Relaxed structures from a DFT study of Te on Si's site near the interface of pseudomorphic Si0.75Ge0.25 on Si(001)

They can include metastable forms and reference structures, such as a clean host or a free molecule. Learned potentials proposed many of the starting structures, and made any amorphous part.

A periodic cell (Ge60Si419Te), relaxed in HSE06:
480
Lattice="12.174 12.174 0 -12.174 12.174 0 0 0 32.9198" pbc="T T T"
Si -0.61 1.855 0.692
Ge -1.831 5.475 0.714
Si 1.829 6.684 0.708
Si -6.706 7.926 0.706
Si 5.468 7.927 0.705
Ge -3.054 9.135 0.713
Ge 9.12 9.136 0.713
Ge 0.63 10.307 0.69
Si -7.904 11.565 0.714
Si 4.27 11.565 0.714
Si -4.26 12.773 0.685
Si 7.914 12.774 0.686
Si -0.611 14.029 0.692
Si -9.136 15.205 0.711
Si 3.037 15.205 0.71
Si -5.495 16.462 0.687
Si 6.678 16.462 0.688
Ge -1.831 17.649 0.713
Si 1.829 18.857 0.707
Ge 0.63 22.481 0.689
Ge 0.014 0.026 2.086
Si -1.205 3.633 2.105
Si 2.406 4.849 2.058
Si -6.068 6.11 2.053
Si 6.106 6.111 2.052
Si -2.422 7.31 2.12
Si 1.231 8.478 2.108
Si -7.318 9.738 2.086
Si 4.856 9.739 2.086
Si -3.704 10.98 2.086
Si 8.47 10.981 2.086
Ge 0.013 12.2 2.086
Si -8.514 13.389 2.079
Si 3.659 13.389 2.079
Ge -4.864 14.618 2.081
Ge 7.31 14.619 2.081
Si -1.206 15.807 2.104
Si 2.405 17.023 2.058
Si -2.422 19.484 2.119
Si 1.231 20.652 2.107
Ge 4.248 5.497 3.436
Si -4.264 6.71 3.434
Ge 4.248 17.67 3.436
Si -4.263 18.886 3.434
Si -3.01 3.03 3.476
Si 0.603 4.276 3.459
Si -0.592 7.894 3.476
Si -9.134 9.136 3.465
Si 3.04 9.137 3.464
Si -5.505 10.353 3.46
Si 6.669 10.355 3.458
Ge -1.869 11.569 3.497
Ge 10.305 11.57 3.497
Si -10.308 12.785 3.466
Si 1.865 12.785 3.466
Si -6.705 13.97 3.46
Si 5.468 13.97 3.46
Si -3.01 15.204 3.476
Si 0.602 16.45 3.458
Si -0.592 20.068 3.475
Si 3.61 7.32 4.838
Si -4.879 8.516 4.785
Si 7.295 8.519 4.785
Si -1.199 9.709 4.826
Si -9.705 10.975 4.822
Si 2.467 10.975 4.822
Si -6.085 12.177 4.837
Si 6.088 12.178 4.837
Si 3.61 19.494 4.839
Si -1.199 21.883 4.826
Ge 1.21 2.435 4.868
Ge -3.641 4.88 4.852
Si 0.005 6.078 4.855
Si -2.454 13.42 4.894
Si 9.719 13.42 4.894
Ge 1.208 14.61 4.867
Ge -7.305 15.8 4.875
Ge 4.868 15.8 4.876
Ge -3.641 17.054 4.851
Si 0.005 18.252 4.855
Si 1.822 6.683 6.224
Ge -6.694 7.883 6.203
Ge 5.48 7.886 6.2
Ge -3.039 9.077 6.199
Ge 0.621 10.37 6.222
Si -7.912 11.619 6.199
Si 4.261 11.619 6.198
Si -4.288 12.817 6.221
Si 7.886 12.817 6.222
Si 1.822 18.856 6.223
Ge -3.039 21.253 6.2
Ge 0.621 22.544 6.221
Si -0.64 1.827 6.27
Si 3.03 3.05 6.285
Si -1.789 5.464 6.251
Si -0.641 14.001 6.272
Si 3.027 15.225 6.283
Si -5.466 16.427 6.261
Si 6.708 16.427 6.263
Si -1.79 17.638 6.251
Si 0 0.03 7.642
Si -1.214 3.651 7.636
Si 2.43 4.879 7.622
Si -2.451 7.246 7.617
Si 1.209 8.499 7.582
Ge -7.291 9.788 7.596
Ge 4.881 9.788 7.596
Ge -3.633 10.975 7.608
Ge 8.54 10.977 7.611
Si -0.001 12.204 7.643
Si -8.517 13.4 7.619
Si 3.653 13.401 7.615
Si -4.87 14.615 7.618
Si 7.303 14.615 7.619
Si -1.216 15.826 7.639
Si 2.428 17.053 7.622
Si -6.093 18.228 7.619
Si 6.08 18.225 7.624
Si -2.453 19.421 7.616
Si 1.209 20.672 7.579
Si 0.614 4.268 8.999
Si 4.264 5.449 8.983
Si -4.269 6.646 8.972
Ge -0.619 7.915 9.003
Ge 3.005 9.146 9
Si -5.46 10.356 8.998
Si 6.71 10.357 8.999
Si -1.798 11.574 9.021
Si 10.377 11.577 9.023
Si -10.34 12.807 8.988
Si 1.834 12.806 8.988
Si -6.696 14.032 8.978
Si 5.472 14.033 8.973
Si -3.049 15.204 8.995
Si 9.128 15.203 8.991
Si 0.614 16.441 9
Si 4.261 17.617 8.986
Si -4.271 18.821 8.971
Ge -0.62 20.09 9
Ge 3.006 21.319 8.997
Si -3.684 4.84 10.348
Si 1.256 2.456 10.355
Si 0.028 6.075 10.384
Ge 3.659 7.269 10.408
Ge -4.855 8.503 10.373
Ge 7.313 8.502 10.373
Si -1.221 9.764 10.412
Si -9.798 10.989 10.369
Si 2.373 10.99 10.373
Ge -6.053 12.204 10.373
Ge 6.11 12.206 10.369
Si -2.445 13.383 10.362
Si 9.731 13.387 10.365
Si 1.255 14.629 10.356
Si -7.303 15.827 10.374
Si 4.866 15.82 10.379
Si -3.691 17.017 10.35
Si 0.026 18.251 10.381
Ge 3.661 19.443 10.405
Si -1.222 21.937 10.409
Ge -0.582 1.797 11.742
Si 3.049 3.068 11.746
Ge -1.853 5.508 11.735
Ge -0.584 13.962 11.736
Si 6.694 16.427 11.744
Ge -1.856 17.682 11.729
Si 1.809 6.674 11.793
Si -6.671 7.871 11.79
Si 5.499 7.872 11.796
Si -3.036 9.163 11.78
Si 9.133 9.165 11.774
Si 0.607 10.342 11.769
Ge -7.953 11.584 11.755
Ge 4.218 11.581 11.762
Si -4.221 12.803 11.788
Si 7.943 12.809 11.777
Si 3.045 15.23 11.757
Si -5.486 16.433 11.751
Si 1.81 18.846 11.788
Si 0.607 22.519 11.763
Si 2.45 4.867 13.148
Si -2.475 7.339 13.139
Si 1.24 8.525 13.123
Si 8.512 10.979 13.136
Si -8.556 13.432 13.128
Si 3.609 13.418 13.149
Si -4.851 14.631 13.123
Si 7.322 14.63 13.124
Si 2.45 17.041 13.146
Si 6.111 18.232 13.144
Si -2.486 19.512 13.132
Si 1.242 20.7 13.114
Ge -1.216 3.658 13.178
Ge -7.287 9.716 13.174
Ge 4.877 9.713 13.183
Si -3.644 10.973 13.154
Si 0.01 12.132 13.163
Ge -1.225 15.824 13.163
Si -6.079 18.235 13.158
Si 0.012 24.307 13.16
Si 0.651 4.26 14.524
Si 4.264 5.478 14.527
Si -4.264 6.701 14.524
Ge -0.619 7.948 14.51
Si 6.729 10.361 14.549
Si -1.821 11.556 14.519
Si 10.335 11.571 14.495
Si 1.827 12.744 14.519
Si -10.339 12.77 14.495
Ge -6.697 14.009 14.522
Ge 5.477 14.005 14.527
Si -3.084 15.247 14.537
Si 9.089 15.25 14.538
Si 0.648 16.413 14.506
Si 4.28 17.641 14.508
Si -4.27 18.878 14.529
Ge -0.623 20.123 14.495
Si 3.023 21.281 14.54
Si 3.017 9.104 14.553
Si -5.441 10.359 14.553
Ge 1.234 2.419 15.921
Si -3.661 4.892 15.909
Ge 0.019 6.074 15.93
Si 3.656 7.293 15.907
Si -4.851 8.524 15.901
Si 7.305 8.524 15.902
Si -1.227 9.774 15.925
Si 2.431 10.939 15.903
Si -9.704 10.972 15.857
Si -6.083 12.158 15.92
Si 6.083 12.151 15.925
Ge -2.457 13.396 15.91
Ge 9.712 13.396 15.912
Ge 1.23 14.588 15.922
Si -7.302 15.857 15.922
Si 4.875 15.858 15.925
Si -3.669 17.061 15.906
Ge -0.02 18.226 15.894
Si 3.704 19.472 15.87
Si -1.277 21.95 15.882
Si 1.941 18.66 17.149
Si 0.526 22.786 17.081
Si -0.626 1.854 17.311
Si -1.854 5.478 17.296
Si 1.864 6.701 17.31
Si -6.675 7.914 17.263
Si 5.478 7.914 17.266
Si -3.04 9.136 17.28
Si 9.116 9.134 17.278
Si 0.608 10.358 17.279
Si 4.254 11.544 17.272
Si -7.914 11.565 17.268
Si -4.292 12.772 17.306
Si 7.874 12.771 17.307
Si -0.618 13.998 17.318
Si -9.096 15.232 17.302
Si 3.086 15.204 17.299
Si -5.481 16.448 17.28
Si 6.702 16.447 17.28
Si -1.859 17.628 17.296
Si -6.078 6.094 18.644
Si 6.064 6.088 18.641
Si -2.435 7.313 18.646
Si 1.223 8.531 18.645
Si 4.867 9.73 18.64
Si -7.251 9.753 18.616
Si -8.509 13.392 18.644
Si 3.671 13.368 18.65
Si -4.878 14.616 18.645
Si 7.296 14.615 18.649
Si -2.493 19.46 18.626
Te 1.215 20.715 18.649
Si -0.017 0.05 18.673
Si -1.237 3.672 18.666
Si 2.437 4.867 18.665
Si 8.507 10.95 18.655
Si -3.639 10.958 18.652
Si 0.007 12.172 18.658
Si -1.23 15.82 18.665
Si 2.461 16.994 18.688
Si 0.602 4.266 20.013
Si 4.254 5.479 20.019
Si -4.257 6.701 20.01
Si -0.605 7.914 20.004
Si 3.044 9.134 20.01
Si 6.685 10.341 20.013
Si -5.459 10.352 20.015
Si -1.816 11.562 20.013
Si 10.336 11.565 20.013
Si -10.341 12.795 20.009
Si 1.835 12.782 20.009
Si -6.692 14.003 20.015
Si 5.484 13.995 20.015
Si -3.056 15.21 20.019
Si 9.118 15.216 20.017
Si 0.604 16.425 20.018
Si 4.282 17.648 20.021
Si -4.291 18.864 20.014
Si -8.884 9.205 20.182
Si -0.864 19.994 20.198
Si 1.215 2.44 21.373
Si -3.656 4.871 21.372
Si 0 6.091 21.372
Si 3.649 7.308 21.373
Si -4.872 8.52 21.374
Si 7.298 8.521 21.375
Si -1.216 9.735 21.371
Si -9.737 10.999 21.407
Si 2.439 10.958 21.372
Si -6.084 12.176 21.371
Si 6.089 12.171 21.374
Si -2.436 13.385 21.373
Si 9.732 13.39 21.376
Si 1.218 14.602 21.376
Si -7.305 15.827 21.375
Si 4.876 15.82 21.38
Si -3.657 17.043 21.371
Si -0.001 18.214 21.418
Si 3.679 19.443 21.414
Si -1.248 21.943 21.413
Si -0.61 1.823 22.729
Si 3.042 3.049 22.733
Si -1.827 5.478 22.73
Si 1.824 6.699 22.734
Si 5.473 7.914 22.735
Si -3.042 9.127 22.733
Si 0.609 10.347 22.731
Si -7.9 11.58 22.75
Si 4.262 11.567 22.734
Si -4.26 12.778 22.735
Si 7.91 12.777 22.739
Si -0.612 13.995 22.735
Si 3.042 15.221 22.733
Si -5.479 16.432 22.735
Si 6.701 16.433 22.74
Si 1.827 18.866 22.747
Si 0.607 22.525 22.739
Si -6.678 7.908 22.757
Si 9.108 9.132 22.755
Si -1.841 17.634 22.753
Si -0.003 0.004 24.097
Si -1.218 3.652 24.091
Si 2.433 4.873 24.093
Si -6.077 6.077 24.112
Si 6.086 6.087 24.093
Si -2.434 7.301 24.093
Si 1.216 8.523 24.095
Si -7.306 9.74 24.098
Si 4.868 9.742 24.094
Si -3.653 10.953 24.095
Si 8.51 10.961 24.114
Si -0.002 12.171 24.093
Si -8.521 13.405 24.105
Si 3.651 13.392 24.093
Si -4.87 14.605 24.094
Si 7.306 14.605 24.096
Si -1.224 15.809 24.111
Si 2.434 17.039 24.102
Si -2.435 19.476 24.097
Si 1.216 20.697 24.099
Si -3.042 3.04 25.453
Si 0.607 4.263 25.452
Si 4.26 5.479 25.452
Si -4.251 6.688 25.463
Si -0.61 7.912 25.453
Si -9.131 9.133 25.456
Si 3.042 9.133 25.452
Si -5.478 10.346 25.456
Si 6.684 10.35 25.465
Si -1.827 11.563 25.456
Si 10.346 11.567 25.461
Si -10.35 12.787 25.456
Si 1.824 12.784 25.452
Si -6.693 14.005 25.46
Si 5.477 13.999 25.452
Si -3.05 15.205 25.465
Si 0.606 16.433 25.459
Si 4.261 17.649 25.459
Si -4.262 18.866 25.456
Si -0.612 20.086 25.459
Si 1.216 2.439 26.814
Si -3.65 4.861 26.819
Si -0.002 6.086 26.814
Si 3.651 7.306 26.808
Si -4.867 8.518 26.813
Si 7.304 8.52 26.814
Si -1.219 9.738 26.814
Si -9.741 10.96 26.813
Si 2.434 10.96 26.811
Si -6.09 12.173 26.814
Si 6.078 12.176 26.819
Si -2.439 13.384 26.823
Si 9.739 13.393 26.819
Si 1.217 14.608 26.815
Si -7.303 15.83 26.814
Si 4.869 15.823 26.813
Si -3.656 17.038 26.815
Si -0.001 18.26 26.817
Si 3.65 19.478 26.811
Si -1.217 21.914 26.816
Si -0.607 1.831 28.178
Si 3.045 3.046 28.172
Si -1.826 5.472 28.177
Si 1.827 6.698 28.169
Si -6.696 7.909 28.167
Si 5.477 7.909 28.168
Si -3.044 9.131 28.175
Si 9.129 9.132 28.174
Si 0.61 10.349 28.17
Si -7.916 11.566 28.174
Si 4.254 11.568 28.178
Si -4.267 12.777 28.178
Si 7.908 12.783 28.173
Si -0.608 14.001 28.177
Si 3.045 15.218 28.174
Si -5.482 16.433 28.177
Si 6.693 16.43 28.175
Si -1.83 17.648 28.172
Si 1.827 18.871 28.172
Si 0.61 22.524 28.172
Si -1.216 3.653 29.544
Si 2.436 4.874 29.529
Si 6.078 6.085 29.532
Si -2.441 7.299 29.528
Si 1.221 8.525 29.529
Si -7.302 9.734 29.524
Si 4.871 9.735 29.524
Si -3.655 10.956 29.538
Si 8.52 10.96 29.534
Si -12.169 12.176 29.531
Si 0.004 12.174 29.531
Si -8.522 13.395 29.534
Si 3.65 13.395 29.54
Si -4.876 14.604 29.536
Si 7.298 14.605 29.537
Si -1.219 15.826 29.54
Si 2.436 17.046 29.53
Si 6.078 18.256 29.529
Si -2.441 19.474 29.527
Si 1.221 20.699 29.531
Si 0.618 4.265 30.894
Si 4.255 5.48 30.9
Si -4.273 6.695 30.884
Si -0.61 7.907 30.877
Si -9.12 9.124 30.89
Si 3.053 9.125 30.889
Si -5.485 10.347 30.891
Si 6.69 10.35 30.888
Si -1.823 11.573 30.887
Si 10.351 11.574 30.886
Si -10.346 12.784 30.895
Si 1.826 12.783 30.897
Si -6.701 14.001 30.903
Si 5.473 14.001 30.904
Si -3.05 15.213 30.893
Si 9.124 15.213 30.894
Si 0.615 16.438 30.892
Si 4.255 17.653 30.899
Si -4.272 18.871 30.885
Si -0.611 20.082 30.878
Si -3.681 4.866 32.237
Si 0.02 6.098 32.245
Si -4.901 8.513 32.242
Si 7.274 8.516 32.241
Si -1.221 9.734 32.219
Si -9.698 10.96 32.239
Si 2.475 10.96 32.239
Si -3.681 17.041 32.236
Si 0.019 18.272 32.244
Si -1.221 21.909 32.218
Si 1.221 2.438 32.255
Si 3.649 7.304 32.267
Si -6.089 12.17 32.258
Si 6.086 12.171 32.258
Si -2.432 13.392 32.259
Si 9.743 13.392 32.259
Si 1.218 14.612 32.255
Si -7.319 15.827 32.264
Si 4.855 15.827 32.264
Si 3.649 19.477 32.266
